First-principles data

amorphous In-Ga mixed oxide with a molar In-to-Ga ratio of 3:1, In atom (bonded to 5 O; to 6 O without the defect; 2.45 Å from the defect) at an O vacancy holding two H (charge 0; as two H on metals; the missing O was bonded to 3 In and 1 Ga; nearest metals In at 2.1 Å, Ga at 2.2 Å, In at 2.3 Å, In at 2.4 Å and In at 3.3 Å)
functional: r2SCAN
remark: not checked against measurements; a learned potential made the glass; with the core hole its sign may differ
initial-state In 1s core-level binding energy shift relative to the In average in the defect-free film: -0.46 eV
change in the atom's initial-state In 1s binding energy on introducing the defect: 0.34 eV

amorphous In-Zn oxide (In:Zn = 1:2), Zn atom (neighbours O at 1.98, 1.99, 1.99 and 2.08 Å; H at 1.83 Å; nearest metal Zn at 2.91 Å; 1.83 Å from the defect) at interstitial H (charge -1; as H on metal; nearest metals Zn at 1.8 Å, In at 1.9 Å, In at 2.3 Å, Zn at 2.8 Å and Zn at 3.2 Å)
functional: r²SCAN ΔSCF
remark: not checked against measurements; a learned potential made the glass; usually not the lowest form at this charge; includes a lasting rearrangement of the glass; without the cell's charged background, about 0.2 eV higher per unit of positive charge
ΔEB(Zn 2p) with respect to the pristine-film Zn average: -0.10 eV

diamond-cubic Ge in Fd-3m, C on Ge's site next to a vacancy of Ge, at the measured lattice, charge -3, spin 1/2, about Cs symmetry, nucleus: C with 3 Ge at 1.99 to 2.00 Å, part of the defect and with the most spin
functional: r²SCAN on HSE06 geometries
remark: in a test radical the isotropic part was over 25% off the all-electron value
¹³C isotropic hyperfine parameter a_iso: 137 MHz
¹³C anisotropic hyperfine parameter b (A∥ = a + 2b): 50.8 MHz

Ni(CH2CHCH2)* → Ni(CH2CHCH)* + H* on Al/Ni-terminated NiAl(110) with 6.4 preadsorbed Al(CH3) per nm², surface cell area 0.94 nm²
functional: optB88-vdW//rev-vdW-DF2
remark: this method puts whole depositions too far uphill; the layer rearranges into a higher form than its reference, and a lower one may exist; an adsorbed state may be short-lived
reaction energy with each species adsorbed separately: 0.90 eV

amorphous In-Ga mixed oxide with a molar In-to-Ga ratio of 1:5, Ga atom (bonded to 4 O; 3.60 Å from the defect) at interstitial H (charge -1; as H on metal; nearest metals Ga at 1.7 Å, In at 1.8 Å, Ga at 2.3 Å, In at 2.8 Å and Ga at 3.6 Å)
functional: r2SCAN
remark: such values missed their lab check; a learned potential made the glass; usually not the lowest form at this charge; the sign means little, as η is near 1
⁷¹Ga quadrupole coupling constant (C_Q): 21.1 MHz
asymmetry parameter η of the electric field gradient tensor: 0.93

(0001)-oriented α-Al2O3 with a hydroxylated surface, 15.3 bridge-bonded OH per nm², reaction O-H* + (O)2AlEt* → (O)3Al* + C2H6 (later ligand exchange; following O-H* + AlEt3 → O-AlEt2* + C2H6 and then O-H* + O-AlEt2* → (O)2AlEt* + C2H6; the grafted Al is bonded to two O and one OH of the surface), 1.37 nm² surface cell
functional: ωB97M-V//r²SCAN+rVV10
remark: not checked against measurements
reaction energy including product desorption: -0.01 eV
ΔE(ads. products), pre-desorption reaction energy: -0.27 eV
energy needed to release the adsorbed product into the gas phase: 0.26 eV

monoclinic HfO2, W-La pair (WHf–LaHf), charge 0, spin 1/2, about C1 symmetry, nucleus: W with 7 O at 1.92 to 2.23 Å, part of the defect and with the most spin
functional: DD-PBE0 on HSE06 geometries
integrated spin magnetization in the atom's Voronoi volume: 0.737 electrons

wurtzite GaN in P63mc, Cd on Ga's site next to S on N's site, charge 0, Cs symmetry, local vibrational mode: the 2nd highest of 3, in a phonon gap
functional: HSE06 at r²SCAN's lattice
remark: its lab check passed, but had no case like this
harmonic vibrational frequency: 419 cm^-1